First-principles data

## LiVMoO4Cl (space group #11)
r2SCAN+U results
formation energy: -2.1 eV/atom

## RbHf2(PO4)3 (space group #167)
r2SCAN results
formation energy: -3.0 eV/atom

## KTlIn2Te4 (space group #97)
r2SCAN+rVV10 results
formation energy: -0.7 eV/atom

## BaSrSn2Se4 (space group #10)
r2SCAN+rVV10 results
formation energy: -1.3 eV/atom

## C12H14N8S2 (space group #15)
r2SCAN+rVV10 results
formation energy: 0.1 eV/atom

## C18H17N3S2 (space group #4)
r2SCAN+rVV10 results
formation energy: 0.0 eV/atom

## LiMnC (space group #70)
r2SCAN results
formation energy: 0.0 eV/atom

## Mn2Ni9Ir (space group #123)
r2SCAN results
formation energy: -0.1 eV/atom

## Tl3Tm3NpS8 (space group R-3m)
r2SCAN+rVV10 results
formation energy: -1.7 eV/atom

## Pd4Te3Se2 (space group #12)
r2SCAN results
formation energy: -0.3 eV/atom

## Ca2ScPd9 (space group P4/mmm)
r2SCAN results
formation energy: -0.6 eV/atom

## Eu2PdZn (space group #26)
r2SCAN results
formation energy: -0.5 eV/atom